{"formula": "(101)-oriented InPt₂Ca₂ surface", "sg": "#15", "xc": "DFT (r2SCAN)", "vacuum work function [eV]": 3.47}
{"formula": "(201)-oriented Ti₂Sc₃N₄ surface", "sg": "#12", "xc": "DFT (r2SCAN)", "vacuum work function [eV]": 3.11}
{"formula": "Sc4MgZn5", "sg": "P4/mmm", "case": "(105) surface", "xc": "DFT (r2SCAN)", "vacuum work function [eV]": 3.92}
{"formula": "Li4CdIn3", "sg": "Im-3m", "case": "(211) surface", "xc": "r2SCAN+rVV10", "vacuum work function [eV]": 3.69}
{"formula": "(10-1)-oriented PdNi₇Ge₈ surface", "sg": "#2", "case": "spin-restricted", "xc": "DFT (r2SCAN)", "vacuum work function [eV]": 4.62}
{"formula": "(21-37)-oriented CoFe₆ surface", "sg": "#166", "xc": "DFT (r2SCAN)", "vacuum work function [eV]": 4.14}
{"formula": "PtAu2Sn4", "sg": "C2/m", "case": "(40-1) surface", "xc": "r2SCAN+rVV10", "vacuum work function [eV]": 4.48}
{"formula": "NaAu2Ga", "sg": "Pnma", "case": "(201) surface", "xc": "DFT (r2SCAN)", "vacuum work function [eV]": 3.55}
{"formula": "(111)-oriented Ga₂FeMn surface", "sg": "#123", "xc": "DFT (r2SCAN)", "vacuum work function [eV]": 4.61}
{"formula": "(131)-oriented CrB-type niobium monoboride surface", "xc": "DFT (r2SCAN)", "vacuum work function [eV]": 3.50, "measured": "NbB (Cmcm): work function = 3.58 eV (extrapolated to 0 K from linear high-temperature dependence)"}
{"formula": "(113)-oriented Al₂Fe₃Si₄ surface", "sg": "#63", "case": "spin-restricted", "xc": "DFT (r2SCAN)", "vacuum work function [eV]": 4.57}
{"formula": "(20-1)-oriented V₂Lu₂O₇ surface", "sg": "#12", "xc": "DFT (r2SCAN)", "vacuum work function [eV]": 3.68}
{"formula": "(110)-oriented Pd₅B surface", "sg": "#14", "xc": "DFT (r2SCAN)", "vacuum work function [eV]": 4.73}
{"formula": "Zr4C2O", "sg": "C2/m", "case": "(101) surface", "xc": "DFT (r2SCAN)", "vacuum work function [eV]": 2.88}
{"formula": "(201)-oriented Zr₈O₃N surface", "sg": "#12", "xc": "DFT (r2SCAN)", "vacuum work function [eV]": 3.50}
{"formula": "(107)-oriented Sn₄Au₄Ba₃ surface", "sg": "#71", "xc": "DFT (r2SCAN)", "vacuum work function [eV]": 3.59}
{"formula": "(11-2)-oriented Ti₂Ce₅O₁₂ surface", "sg": "#12", "xc": "DFT (r2SCAN)", "vacuum work function [eV]": 3.01}
{"formula": "(01-11)-oriented Ir₂Ru surface", "sg": "#164", "xc": "DFT (r2SCAN)", "vacuum work function [eV]": 5.36}
{"formula": "(100)-oriented CoFe₈ surface", "sg": "#139", "xc": "DFT (r2SCAN)", "vacuum work function [eV]": 3.72}
{"formula": "CaNbO3", "sg": "Pnma", "case": "(100) surface", "xc": "DFT (r2SCAN)", "vacuum work function [eV]": 2.91}
{"formula": "(0001)-oriented Rh₂La₄Br₃ surface", "sg": "#164", "xc": "r2SCAN+D4", "vacuum work function [eV]": 4.89}
{"formula": "(112)-oriented Mn₂TlSe₄ surface", "sg": "#10", "xc": "DFT (r2SCAN)", "vacuum work function [eV]": 4.91}
{"formula": "W5Ge3", "sg": "I4/mcm", "case": "(321) surface", "xc": "DFT (r2SCAN)", "vacuum work function [eV]": 4.52}
{"formula": "(001)-oriented CuCo₂Ge₂ surface", "sg": "#62", "xc": "DFT (r2SCAN)", "vacuum work function [eV]": 4.74}
{"formula": "(010)-oriented Sc₃O₂N surface", "sg": "#71", "xc": "DFT (r2SCAN)", "vacuum work function [eV]": 2.24}
{"formula": "(11-23)-oriented Ru₄Ti₃Si surface", "sg": "#166", "xc": "DFT (r2SCAN)", "vacuum work function [eV]": 4.13}
{"formula": "(100)-oriented Al₉Co₃Y₂ surface", "sg": "#63", "case": "spin-restricted", "xc": "DFT (r2SCAN)", "vacuum work function [eV]": 4.03}
{"formula": "(10-11)-oriented κ-CoMo₄Zr₉ surface", "case": "spin-restricted", "xc": "DFT (r2SCAN)", "vacuum work function [eV]": 3.71}
{"formula": "(001)-oriented Zn₃Hf₂ surface", "sg": "#63", "xc": "DFT (r2SCAN)", "vacuum work function [eV]": 4.35}
{"formula": "MnPt5", "sg": "Cmmm", "case": "(131) surface", "xc": "DFT (r2SCAN)", "vacuum work function [eV]": 5.34}
{"formula": "Pr12MgNi6", "sg": "Im-3", "case": "(321) surface, no spin", "xc": "DFT (r2SCAN)", "vacuum work function [eV]": 2.85}
{"formula": "(10-10)-oriented TiP-type hafnium monophosphide surface", "sg": "#194", "xc": "DFT (r2SCAN)", "vacuum work function [eV]": 4.06}